DFT results

vdW-DF3-opt2 predicts that Zr2Ti4CuAgN2 in I4/mmm (remark: doubtful: the cell and its end members may not have kept one structure) has an energy of mixing ΔE_mix (reference states: ZrTi2AgN and ZrTi2CuN, both in space group P4/mmm) of 4.265 meV per atom.